Computed values

[RPBE//rev-vdW-DF2] the reaction TiHNCl* → TiHN* + Cl* on N/Ti-terminated TiN(100) (remark: this method puts whole depositions too far uphill): ΔEr (each adsorbed species calculated separately) = 1.19 eV
[ωB97M-V//r2SCAN+rVV10] clean rutile TiO2(110) surface, reaction Ti(hfac)* + Hhfac(g) → Ti(hfac)2* + H* (on O) at a top Ti atom (originally bonded to 5 O), surface unit cell of 1.15 nm² (remark: not checked against measurements; a state may be metastable; sensitive to the slab's thickness): ΔE_uptake of the ligand = -0.81 eV
[r2SCAN on r2SCAN+rVV10 geometries] Si22C22O33H66 model of organosilicate glass (SiCOH) with a methyl-to-silicon ratio of 1, reaction Si-O + H2 → Si-H + H-O of one molecule with one Si-O bond, a single 1.64 Å bond, picked for its low TS energy, between the attacked Si (bound to 2 O, 2 C) and the leaving O (bound to 2 Si, bond angle 137°) (remark: the same calculation in r2SCAN+rVV10 missed its lab check on reaction energies; the glass is a bond-switching model): reaction energy ΔE referenced to the isolated molecule and the bare glass, negative if favorable = 1.45 eV
[transition-state theory on RPBE//r2SCAN+rVV10] otherwise H-covered diamond(001)-2×1, reaction C2H4(g) → C2H4* (addition to dangling bonds; one C atom bonds to the bare site) at a bare C atom, co-adsorbed H on an adjacent C, slab supercell with 1.01 nm² surface area per side (remark: r2SCAN+rVV10 missed its lab check on barriers): log10(rate/s⁻¹) per free site from the gas at 1 Torr, 700 °C = -0.5, log10(rate/s⁻¹) per free site from the gas at 1 Torr, 900 °C = 0.1, log10(rate/s⁻¹) per free site from the gas at 1 Torr, 1100 °C = 0.5
[r2SCAN] non-crystalline InGaZnO4, In atom (bonded to 5 O; to 4 O without the defect; 2.68 Å from the defect) at interstitial H (charge -1; as a hydroxyl; nearest metals In at 2.6 Å, Zn at 2.6 Å, Ga at 2.7 Å, In at 2.7 Å and In at 2.7 Å) (remark: such values missed their lab check, which had only other elements; a learned potential made the glass; metals trap two of the electrons, and in HSE06 such forms are almost never as stable as charge +1; the sign means little, as η is near 1): ¹¹⁵In quadrupolar coupling constant C_Q = -232 MHz, EFG asymmetry parameter η = 1
[harmonic transition-state theory on optB88-vdW//rev-vdW-DF2] loss of one I atom from adsorbed AlHI2 to the Cu(111) surface, leaving AlHI* and I* (remark: the same calculation in rev-vdW-DF2 missed its lab check on barriers; an adsorbate has partly split): common logarithm of the rate constant of the back reaction in s⁻¹ per site, at 300 °C and unit coverages = 12.1
[r2SCAN+rVV10] polar orthorhombic (Pca21) Hf0.5Zr0.5O2 with Ge on 6.25% of the cation sites, Hf15Zr15Ge2O64 SQS (one configuration), (001) film strained biaxially by -2%, collective polarization reversal, anions crossing the cation planes, Pbcm-mediated: average displacement of the anions with respect to the cations = 0.752 Å, effective charge per anion over the polarisation reversal path = -2.00 e
[PBE0-D3(BJ)/SMD//B3LYP-D4] aqueous-phase scission of the silicon–oxygen bond in Si(OH)3-OSiH3 (a molecular model for SiO2) by the HF2⁻ ion, associative attack at 1 molar etchant, with 4 more water molecules included explicitly (remark: this method missed its lab check; the change with temperature is unreliable): log10 of the reaction rate per bond in 1/s from the Eyring equation at 80 °C with 1 M etchant = 3.4
[optB88-vdW//r2SCAN+rVV10] OH-terminated amorphous SiO2 (4.1 OH nm⁻²), reaction O-[C5H13O2Si]* + Mo(NtBu)2(NMe2)2 → O-Mo(NtBu)2(NMe2)* + [C5H13O2Si]NMe2 (Mo(NtBu)2(NMe2)2 = bis(tert-butylimido)bis(dimethylamido)molybdenum) at a full inhibitor layer of trimethoxy(propyl)silane (bound by Si(nPr)(OMe)3 + H* → SiC5H13O2* + CH4O; 2.8 per nm²), 1.45 nm² surface unit cell (remark: not checked against measurements; from a constrained structure, not a true saddle; one patch of a glass that a learned potential made; the slab has a lower form): apparent barrier (transition state vs. separated reactants) = 3.79 eV, energy barrier with respect to the adsorbed state = 4.91 eV
[rev-vdW-DF2] rhombohedral-stacked WS2 bilayer in the AbA BcB configuration, bottom-up stacking notation, uppercase anions, clamped-ion calculation with symmetric dual-gate doping and 300 K carriers (remark: not checked against measurements): fraction of holes in layer 1 from the bottom at p = 3×10¹³ cm⁻² = 0.47, fraction of holes in layer 2 from the bottom at p = 3×10¹³ cm⁻² = 0.53, fraction of holes in layer 1 from the bottom at p = 1×10¹³ cm⁻² = 0.47, fraction of holes in layer 2 from the bottom at p = 1×10¹³ cm⁻² = 0.53, fraction of holes in layer 1 from the bottom at p = 0.3×10¹³ cm⁻² = 0.46, fraction of holes in layer 2 from the bottom at p = 0.3×10¹³ cm⁻² = 0.54
[PBEsol ΔSCF on r2SCAN+rVV10 geometries] bare Ru(0001) slab, Cl atom (bonded to 3 Ru of the surface; one of 2 alike) of the adsorbed product of the step SiH2Cl* → SiH2* + Cl* (earlier: SiH2Cl2 dissociates at its bond to Cl), coverage = 0.99/nm2 (remark: not checked against measurements; two H had left the Si atom beforehand, which the equation doesn't show; the product may have lower forms): Cl 2p3/2 binding energy plus the adsorbate-free surface's work function minus the 2p3/2 binding energy of Cl bonded to Si in gaseous SiH2Cl2 = -2.41 eV
[scalar-relativistic r2SCAN] isolated Na⁰–Y⁰ atom pair, lowest unrestricted SCF solution located: ⟨S²⟩ value at R = 3 Å = 1.19
[rev-vdW-DF2] substitutional Rh on one Si site 3.1 Å below the Si-terminated C54-TiSi2(111) surface, lattice parameters a < b < c (remark: the clean surface is partly reconstructed): perpendicular height of rhodium measured from the outermost atoms of the clean surface = -3.07 Å, Rh offset from the lattice site = 0.07 Å, distance from the rhodium atom to its nearest silicon neighbor = 2.50 Å, distance from the rhodium atom to its nearest titanium neighbor = 2.65 Å, Bader net atomic charge Q(Rh) = -1.02 e, largest host-lattice atomic displacement u_max = 0.19 Å
[r2SCAN-D4//rev-vdW-DF2] Yb(C5H5)3(cr), crystal of discrete molecules, P212121, 4 f.u. per primitive cell (remark: the same calculation in rev-vdW-DF2 missed its lab check on differences between like compounds; melting and decomposition are ignored; this method overstates metal-organics' vapor pressures, on average over tenfold): log₁₀(P_sat/Pa) at 25 °C = -2.3, log₁₀(P_sat/Pa) at 125 °C = 2.1, log₁₀(P_sat/Pa) at 175 °C = 3.6, log₁₀(P_sat/Pa) at 225 °C = 4.8, solid–vapour equilibrium temperature at 1 Torr = 398 K
[B3LYP-D4/C-PCM with no outer waters] [Si(C7H4O3)(OH)3]⁻ in aqueous solution, trigonal bipyramidal, singlet, ligand bound by 1 carboxyl O and 1 phenolic O; ligand, in any protonation state: salicylate: bond length from Si to the ligand's phenolic O = 1.704 Å, Si-O(carboxy) bond length = 1.832 Å, shortest Si–O(hydroxide) distance = 1.677 Å, max. silicon–hydroxide bond length r(Si–OH) = 1.737 Å
[r2SCAN+rVV10] vacuum-separated ZrO2 (010) slab containing 6 cation layers and constructed from the monoclinic structure (space group P21/c), uncovered surfaces, 2×1 periodic cell (remark: this method missed its lab check): cation layer 1–2 spacing change vs. bulk (layer 1 at surface, avg. of both sides) = -7.9 %, cation layer 2–3 spacing change vs. bulk (layer 1 at surface, avg. of both sides) = 2.0 %, cation layer 3–4 spacing change vs. bulk (layer 1 at surface, avg. of both sides) = -0.7 %